First-principles data

α-quartz silica [P3_221, trigonal], carbon atom occupying an oxygen lattice site (C_{O}), charge state -2
functional: r²SCAN
remark: such values missed their lab check
O 1s binding energy shift relative to defect-free bulk in the initial-state approximation (single atom 3.9 Å from the defect centre): -1.77 eV
O 1s binding energy shift relative to defect-free bulk in the initial-state approximation (single atom 4.3 Å from the defect centre): -1.71 eV
O 1s binding energy shift relative to defect-free bulk in the initial-state approximation (single atom 4.4 Å from the defect centre): -1.59 eV

wurtzite ZnO [P63mc], As on Zn's site, charge +1
functional: r²SCAN
remark: such values missed their lab check
average change in oxygen 1s binding energy from its perfect-crystal value for 3 atoms 1.8 Å from the defect center (initial-state approximation): 1.65 eV
O 1s binding energy shift relative to defect-free bulk in the initial-state approximation (single atom 2.7 Å from the defect centre): -0.52 eV